Task: estimate the r²SCAN result for cubic Sn₅Ru₃Sm₂ (I4̄3m, cubic).
Answer: shear elastic modulus 40.2 GPa, Young's modulus 108 GPa, Poisson's coefficient ν 0.35, calculated density 9.27 g/cm^3, bulk modulus B 117 GPa and Ranganathan–Ostoja-Starzewski anisotropy index 0.04

Task: estimate the r²SCAN result for tetragonal BiLu₂O₂ (I4/mmm, tetragonal).
Answer: per-atom electron population of the occupied Bi(6p) states 3.7, centre of gravity of the occupied Bi 6p states with respect to the Fermi energy -2.22 eV, per-atom electron population of the occupied O(2p) states 4.9 and centre of gravity of the occupied O 2p states with respect to the Fermi energy -5.24 eV

Task: estimate the r²SCAN result for tetragonal In₄Mg₃Sr (P4/mmm, tetragonal).
Answer: electric field gradient (EFG) Vzz at strontium nuclei -0.66 ×10²¹ V/m², asymmetry parameter η of the Sr EFG tensor 0.00, Sr quadrupolar coupling constant CQ (absolute value) 4.84 MHz, highest pure quadrupole resonance frequency of strontium 0.807 MHz, electric field gradient (EFG) Vzz at indium nuclei 2.60 ×10²¹ V/m² and asymmetry parameter η of the In EFG tensor 0.95

Task: estimate the r2SCAN+rVV10 result for triclinic MgAs₂I₈ (P1̄, triclinic).
Answer: formation enthalpy -0.46 eV/atom

Task: estimate the r2SCAN shifted to the HSE06 gap result for triclinic PuAuBi₂O₈ (P1̄, triclinic).
Answer: static refractive index n(0) 2.46, optical dielectric constant 6.06, refractive index at 589 nm 2.68, double refraction at long wavelengths 0.471, refractive-index anisotropy at 589 nm 0.578 and direct absorption onset at α = 1 μm⁻¹ 2.42 eV

Task: estimate the r²SCAN result for SrMg2Cu4 (I4/mcm).
Answer: per-atom electron population of the occupied Cu(3d) states 9.8 and centre of gravity of the occupied Cu 3d states with respect to the Fermi energy -3.05 eV

Q: What does r2SCAN+U give for rhombohedral NiCsP₃O₉ (R3, rhombohedral)?
A: The net magnetic moment μ is 0.00 Bohr magnetons per atom.

Q: What does r²SCAN give for the 151Eu Mössbauer spectrum of EuRh(PO4)2 (C2/m)?
A: The isomer shift at Eu nuclei (EuF₃ standard) is -4.2 mm/s.

Q: What does r²SCAN give for Ta3V2B6 (Cmmm)?
A: The ε2 at 3 eV excluding the intraband (Drude) term is 15 and the ε2 at 5 eV excluding the intraband (Drude) term is 11.

Q: What does r²SCAN give for monoclinic PtLaCa₂O₆ (P2₁/c, monoclinic)?
A: The shortest Pt–O distance is 1.98 angstrom, the shortest La–O distance is 2.31 angstrom and the shortest Ca–O distance is 2.34 angstrom.

Task: estimate the r²SCAN result for trigonal ordered Ba₀.₅Sr₀.₅MgIn (P3̄m1, trigonal) (remark: metallic, and in good metals electrons carry most of the heat).
Answer: ratio of bulk to shear moduli (K/G) 1.34, longitudinal elastic wave velocity (vl) 3.73 km/s, transverse sound velocity 2.28 km/s, average speed of sound 2.52 km/s, Debye characteristic temperature 234 K and minimum lattice thermal conductivity 0.45 W/(m K)

Task: estimate the r2SCAN+rVV10 result for monoclinic HgPb₂O₂IBr (Cm, monoclinic).
Answer: volume 24.4 Å^3/atom